Calculated properties

Within r2SCAN with semicore states, an O atom (bonded to 3 In at 2.10 to 2.19 Å) in amorphous InGaZnO_x (In/Ga/Zn molar ratio 5/1/3) (non-defective cell, melt-quench realization 2) (remark: such values missed their lab check; a learned potential made the glass) is found to have a NQCC C_Q for ¹⁷O of 3.05 MHz.
Within HISS, a phosphorus substitutional on silicon (P_Si) in β-N₄Si₃ (spin magnetic moments of 1 and 0 μB in charge states 0 and -1, respectively, metastable in charge state 0) (remark: one charge is never the lowest (negative U); it has rearranged away from the named sites; this method missed its lab check) is found to have an E(−1/0) - E_VBM of 3.78 eV and an E_CBM - E(−1/0) of 2.84 eV.
the gas-phase dissociation InCl2(NEt2)⁺ → InCl(NEt2) + Cl⁺ was studied in ωB97M-V//ωB97X-D3(BJ) (remark: not checked against measurements; the ion is at best metastable), where its 0 K dissociation energy equals 8.96 eV.
SiH₃Cl adsorbed on α-cristobalite SiO₂(101) with 4.9 × 10¹⁴ single silanols per cm² (non-dissociative adsorption, θ = 0.61 nm⁻²) was studied in ωB97M-V//r2SCAN+rVV10 (remark: the same calculation in r2SCAN+rVV10 missed its lab check), where its binding energy to the surface (negative if bound) equals -0.41 eV.
a 3-atom Cu cluster on Ru(0001), with a full layer of H in fcc hollows (best structure from the search, no reaction with the substrate) was studied in PBEsol (remark: the same calculation in r2SCAN+rVV10 missed its lab check), where its E_b/n relative to isolated adatoms (positive = attractive) equals 0.44 eV, its per-atom energy with the bulk metal as zero equals 0.82 eV and its mean adsorption energy per atom relative to free atoms (positive = exothermic) equals 3.25 eV.
Within transition-state theory on rev-vdW-DF2//r2SCAN+rVV10, pivalic acid adsorbed on clean copper (111) surface (lateral cell area: 0.88 nm²) (remark: this method missed its lab check on desorption) is found to have an Arrhenius activation energy for molecular desorption (250 °C) of 0.51 eV, a lg(k_des/s⁻¹), molecular desorption, T = 150 °C of 10.8, a lg(k_des/s⁻¹), molecular desorption, T = 250 °C of 12.0 and a lg(k_des/s⁻¹), molecular desorption, T = 350 °C of 12.7.
Within CCSD(T)//ωB97X-D3(BJ), the gas-phase dissociative ionization e⁻ + GeMeF3 → GeMeF2⁺ + F + 2 e⁻ (remark: not checked against measurements) is found to have a thermochemical threshold at 0 K of 13.88 eV.
Within r2SCAN+rVV10//rev-vdW-DF2, MoO₂Br₂* → MoO₂Br* + Br* on Mo(110) precovered with 7.1 NH/nm² (simulation cell of 1.12 nm² in the surface plane) (remark: the same calculation in rev-vdW-DF2 missed its lab check on clean surfaces' barriers; the layer has a lower arrangement that the search missed; the layer rearranges into a higher form than its reference, and a lower one may exist; the search may have missed a lower arrangement of the layer) is found to have a transition-state energy referenced to the vapor-phase reactant of -4.77 eV and a difference in gas-referenced transition-state energy between the covered and clean surfaces (covered − clean) of 0.98 eV.
Within r2SCAN-D4//ωB97X-D3(BJ), the reaction GeH(NH₂)₃(g) + e⁻ → Ge(NH₂)₃⁻(g) + H(g) (remark: not checked against measurements) is found to have a thermochemical threshold at 0 K of 1.87 eV.
Within PBEsol, the polar o-phase of HfO₂ (Pca2_1) with Sn substituting 3.12% of the cations and 1.56% of the O sites left vacant without charge compensation (zero stress, single Hf₃₁SnO₆₃ SQS, homogeneous polarization switching via Pbcm, O ions crossing the cation planes) (remark: the same calculation in r2SCAN+rVV10 missed its lab check; real films switch at far lower fields) is found to have an intrinsic coercive field from the maximum slope of the switching path, forward of 16.9 MV/cm and a homogeneous-switching coercive field from the path's steepest slope, backward of 16.4 MV/cm.
the reaction ZrI2* → ZrI* + I* on Si-terminated ZrSi2(021) (axes c < a < b) was studied in RPBE//rev-vdW-DF2, where its activation barrier relative to the adsorbed reactant equals 0.52 eV.
hexagonal In₃Lu₅ in P6₃/mcm (r2SCAN lattice parameters and atomic positions) was studied in LAK + Boltzmann transport with a constant mean free path (remark: the same calculation in r2SCAN missed its lab check; a lower, magnetic state may exist), where its apparent Hall density at T = 295 K based on the magnitude of the average R_H equals 3.22 ×10²² cm⁻³ and its Hall mobility per nm of mean free path at 295 K equals 0.789 cm² V⁻¹ s⁻¹.